Si–Ge bond cleavage in Si(SiH<sub>3</sub>)<sub>2</sub>(OH)-GeH<sub>3</sub> (a cluster model of SiGe) by HF in aqueous solution, 3 further explicit waters, etchant at 1 mol/L, associative path; ωB97M-V/SMD//B3LYP-D4 (remark: this method missed its lab check; ωB97M-V's barriers for Ge and SiGe are far above those from measured etch rates); gas-phase electronic component of the free-energy barrier at 25 °C: 68.0 kJ mol⁻¹; implicit solvation contribution to the free energy barrier at 25 °C: -50.8 kJ mol⁻¹; zero-point correction to the Gibbs free energy barrier at 25 °C: 5.0 kJ mol⁻¹; ΔH<sub>therm</sub> contribution to ΔG‡(25 °C): 0.0 kJ mol⁻¹; entropy correction (-TΔS) to the Gibbs activation energy at 25 °C: 50.9 kJ mol⁻¹
the aqueous cleavage of the Y-O bond of Y(OH)2(H2O)-OSi(OH)3 (a cluster model of a silicate of Y) by OH⁻, 3 further explicit waters, etchant at 1 mol/L, hydrolysis; ωB97M-V/SMD//B3LYP-D4 (remark: this method missed its lab check; the metal has fewer neighbors than in many solids, so may react far more easily than its film; the metal may hold too few waters; ωB97M-V's barriers on metals are below measured ones; forms with a further bridge, which can be much lower, were left out); gas-phase electronic component of the free-energy barrier at 25 °C: 25.7 kJ mol⁻¹; implicit solvation contribution to the free energy barrier at 25 °C: 10.8 kJ mol⁻¹; zero-point correction to the Gibbs free energy barrier at 25 °C: -2.1 kJ mol⁻¹; ΔH<sub>therm</sub> contribution to ΔG‡(25 °C): -4.1 kJ mol⁻¹; entropy correction (-TΔS) to the Gibbs activation energy at 25 °C: 6.8 kJ mol⁻¹